Simulation summary

Task: estimate the r2SCAN result for Co substituting for Al at the Σ5 (310)[001] symmetric tilt grain boundary in L1_2-Al$_{3}$Sc (Al substitutional site, 0.9 Å off the boundary plane, 1 solute/1.06 nm²) (remark: not checked against measurements).
Answer: segregation energy relative to a substitutional site in bulk Al$_{3}$Sc (negative = favorable segregation) -1.34 eV

Task: estimate the r2SCAN result for Ti at the Al site in the (111)-oriented Al$_{3}$Sc/TiN coincidence-lattice interface with N-terminated TiN (1 solute per 0.87 nm², 1:4 surface unit cell match, twist angle 0°, TiN strain -3.4% and -3.4%) (remark: not checked against measurements; an idealized interface, with no sites tried inside the TiN).
Answer: segregation energy at the most stable site, relative to a substitutional site in bulk Al$_{3}$Sc (negative = favorable segregation) -1.58 eV